trigonal GeKP (space group P3m1) by DFT-PBEsol => reciprocal of the direction-averaged inverse hole effective mass 0.318 m_0, Voigt–Reuss–Hill shear modulus 23.63 GPa, Hill-averaged Young's modulus 58.92 GPa, elastic stiffness constant C11 88.60 GPa, elastic stiffness constant C12 20.84 GPa
MgTiO3 (space group R32) by DFT-PBEsol (remark: doubtful) => reciprocal of the direction-averaged inverse hole effective mass 1.610 m_0
FrRbKH3 (space group C2/m) by MGGAC => reciprocal of the direction-averaged inverse hole effective mass 1.002 m_0
orthorhombic AlGaPSb (space group Pmc21) by DFT-PBEsol (remark: doubtful: the gap is so narrow that the bands may be inverted) => reciprocal of the direction-averaged inverse hole effective mass 0.187 m_0
rhombohedral MgPb2SnTe4 (space group R-3m) by OFR2 => reciprocal of the direction-averaged inverse hole effective mass 0.150 m_0
tetragonal KNb2O6Rb (space group I4mm) by DFT-PBEsol (remark: doubtful) => reciprocal of the direction-averaged inverse hole effective mass 1.454 m_0
SnGeTi2O6 (space group Pm) by rVV10 => reciprocal of the direction-averaged inverse hole effective mass 2.514 m_0, largest normal-mode wavenumber at the simulation cell's Brillouin-zone center 763.9 cm-1
rhombohedral LaSSbSr (space group R3m) by r²SCAN+SOC => reciprocal of the direction-averaged inverse hole effective mass 0.445 m_0
trigonal Ge2Pt3SiTi3 (space group P3m1) by DFT-r2SCAN => reciprocal of the direction-averaged inverse hole effective mass 0.642 m_0
tetragonal BeP4Si2Zn (space group I-4) by DFT-HSE06 => reciprocal of the direction-averaged inverse hole effective mass 0.306 m_0
TiSn3C4 (space group P3m1) by TM => reciprocal of the direction-averaged inverse hole effective mass 0.447 m_0
cubic ordered SrS0.75Se0.25 (space group Pm-3m) by WC => reciprocal of the direction-averaged inverse hole effective mass 0.478 m_0
monoclinic BiCdK3MgO6 (space group C2) by MS1 (remark: doubtful) => reciprocal of the direction-averaged inverse hole effective mass 2.052 m_0
trigonal ordered Mg0.5Hg0.5S (space group P3m1) by GLLB-SC => reciprocal of the direction-averaged inverse hole effective mass 0.455 m_0
trigonal Ca2MgS3 (space group P-3m1) by DFT (LDA) => reciprocal of the direction-averaged inverse hole effective mass 0.475 m_0
ScGa2AlN4 (space group P-42m) by DFT-PBEsol => reciprocal of the direction-averaged inverse hole effective mass 1.615 m_0, Voigt–Reuss–Hill shear modulus 74.11 GPa, Hill-averaged Young's modulus 195.1 GPa, elastic stiffness constant C11 238.3 GPa, elastic stiffness constant C12 150.2 GPa
Sr3VBiO8 (space group R3m) by DFT-PBEsol (remark: doubtful) => reciprocal of the direction-averaged inverse hole effective mass 4.307 m_0
tetragonal Ag2CdO4 (space group I41/a) by DFT (LDA) (remark: doubtful) => reciprocal of the direction-averaged inverse hole effective mass 2.790 m_0
monoclinic Be2Bi3SbSi2 (space group C2) by SCAN+rVV10 => reciprocal of the direction-averaged inverse hole effective mass 0.118 m_0, formation energy referenced to the I-42d phases of BeSiSb2 and BeSiBi2 1.115 meV atom⁻¹
trigonal BaMg2S3 (space group P-3m1) by PBEsol+D3(BJ) => reciprocal of the direction-averaged inverse hole effective mass 0.415 m_0
tetragonal Ba2NbO6Tl (space group I4/m) by DFT-PBEsol (remark: doubtful) => reciprocal of the direction-averaged inverse hole effective mass 0.806 m_0
MgHgZn2Se4 (space group I-42m) by DFT-HSE06 => reciprocal of the direction-averaged inverse hole effective mass 0.331 m_0, Voigt–Reuss–Hill shear modulus 21.79 GPa, Hill-averaged Young's modulus 57.78 GPa, elastic stiffness constant C11 71.59 GPa, elastic stiffness constant C12 45.77 GPa, elastic stiffness constant C13 46.68 GPa
rhombohedral AcNaSeTe (space group R3m) by r²SCAN+D3(BJ) => reciprocal of the direction-averaged inverse hole effective mass 0.760 m_0
Rb2LiAlCl6 (space group Fm-3m) by DFT-r2SCAN (remark: doubtful) => reciprocal of the direction-averaged inverse hole effective mass 1.329 m_0